First-principles data

formula & space group & system & theory & result \\
\hline
monoclinic Ge$_4$S$_2$SeTe & Pm & - & r2SCAN+rVV10 & hole mass (harmonic mean over directions) 0.334 m_e \\
orthorhombic ZrTiSi$_2$ (zirconium titanium silicide) & Pmn2$_1$ & (100) surface, 7.5 Å film & DFT (PBE) & work function 3.71 eV \\
trigonal B$_6$P$_5$N & P31m & - & r2SCAN+D4 & hole mass (harmonic mean over directions) 0.366 m_e; highest zone-centre vibration of the computed cell 877.3 cm⁻¹; energy of mixing from BN and BP in the P63mc structure 187.5 meV/atom \\
TaNbN2 & P-6m2 & (11-20) surface, 7.3 Å film & DFT (PBEsol) & density of states within about 0.2 eV of the Fermi level 0.512 states/eV per atom \\
hexagonal NbSeTe & P6$_3$mc & 2D form, 2 layers & DFT (PBE) & density of states within about 0.2 eV of the Fermi level 1.020 states/eV per atom \\
RuIrNiSi6 & Imm2 & (100) surface, 3.9 Å film & DFT (PBEsol) & density of states within about 0.2 eV of the Fermi level 0.421 states/eV per atom \\
cubic SnGe (tin germanide) & F$\bar{4}$3m & (110) surface, 4.3 Å film, hydrogen-capped & PBE+SOC & ionization potential 4.87 eV \\
(010) monoclinic Ge$_2$SeTe surface & Cm & 8.1 Å film & DFT (PBEsol) & computed smallest direct gap 0.702 eV \\